At the r2SCAN+D3(BJ) level, a (100)-oriented surface of orthorhombic ordered Cs₀.₇₅Na₀.₂₅Te [Immm] (film 8.6 angstroms in thickness) shows a WF of 3.0 eV.
At the PBEsol level, a (001) slab of La₄GeSb (approximately 9 Å thick, indexed in the unit cell of the ordered structure) shows a WF of 3.5 eV.
At the r2SCAN level, a (100)-oriented surface of tetragonal Zr-Ag compound Zr₄Ag₃ [I4/mmm] (film 8.4 angstroms in thickness) shows a WF of 3.4 eV.
At the HSE06+D3(BJ) level, a sheet of 1T-Ta2CS2 [P-3m1] (2 layers) (remark: doubtful) shows a WF of 5.6 eV.
At the SCAN+rVV10 level, a (001)-oriented surface of bcc Ta (film 14.8 angstroms in thickness) shows a WF of 3.9 eV. When it is measured, the work function is 4.15 eV (single crystal, (001) face).
According to r2SCAN+rVV10, a (101)-oriented surface of tetragonal Cr-Rh compound Cr₈Rh [I4/mmm] (film 5.4 angstroms in thickness) has a WF of 4.2 eV.
At the r2SCAN level, a (001) slab of nickel tin arsenide (Ni₅SnAs₂) (approximately 11 Å thick, indexed in the ordered unit cell, with Bi on the outermost As sites) shows a WF of 4.2 eV.
At the HISS level, the (010) surface of ScZr4In [Cmmm] (21.2 Å film) shows a WF of 3.9 eV.
According to r2SCAN, a (110)-oriented surface of tetragonal Y-Al compound Y₈Al [I4/mmm] (film 14.8 angstroms in thickness) has a WF of 3.1 eV.
According to HSE06, a (100) film of WMo (about 8 Å thick) has a WF of 4.0 eV.
According to optB86b-vdW, the (0001) surface of MoZn3 [P63/mmc] (15.5 Å film) has a WF of 4.6 eV.
According to TM, a (100)-oriented surface of orthorhombic Hf-Zr-Mn compound Hf₃Zr₂Mn [Cmmm] (film 7.3 angstroms in thickness) has a WF of 4.2 eV.